Simulation summary

We ran HSE06@PBE on rhombohedral BiAlO3 (R3c) (started as P1) and found that its calculated band gap is 4.05 eV. We ran PET-OMat-S (machine-learned potential) on MnCoGe (P63/mmc) ((0001)-plane biaxial strain: -1%) and found that its strain energy per atom is 2.846 meV atom⁻¹ and its average in-plane stress (tensile positive) is -3.774 GPa. We ran DFT-r2SCAN on a 2D sheet of MgFeClBr3 and found that its electron affinity is 5.12 eV. As measured, SiO2 (I-42d) has a = 5.07, c = 7.17 Å (β-cristobalite). As measured, SiO2 (amorphous, fused quartz) has a density of 2200 kg/m³, or 2.2 g/cm³ (298 K). We ran DFT-PBEsol on β-cristobalite SiO2 (I-42d) and found that its a is 4.967 Å, its c-axis lattice parameter is 7.359 Å, its theoretical density is 2.198 g cm⁻³ and its average nearest-neighbor distance ⟨dNN⟩ is 1.631 Å. When Ga3AlB2P6 (Cm) is calculated with DFT-r2SCAN, the calculated band gap is 1.15 eV. When W2V2SeTe7 (P3m1) is calculated with rev-vdW-DF2, the magnetic moment is 0.14 Bohr magnetons per atom. When GaAlN2O8 (C2) is calculated with mBJ, the calculated band gap is 6.88 eV. When ordered MoS1.75Se0.25 (P3m1) ((0001)-plane biaxial strain: -4.5%, cell clamped out of plane) is calculated with GFN1-xTB (tight binding) (remark: doubtful: it relaxed to a cell whose proportions differ from the given one's by over 8%), the strain energy per atom is 46.31 meV atom⁻¹ and the average in-plane stress (tensile positive) is -9.924 GPa.